Simulation summary

An O atom (bonded to 2 Ga and 1 Zn; 3.89 Å from the defect) at an O vacancy holding two H (charge 0; as two H on metals; the missing O was bonded to 2 In, 1 Ga and 1 Zn; nearest metals Ga at 1.8 Å, In at 2.2 Å, In at 2.3 Å, Zn at 2.3 Å and In at 3.6 Å) in InGaZnO4 quenched into the amorphous state at 270 K ps⁻¹ was studied in HSE06 on r²SCAN geometries (remark: such values missed their lab check; a learned potential made the glass), where its ¹⁷O quadrupolar coupling constant C_Q equals 5.91 MHz.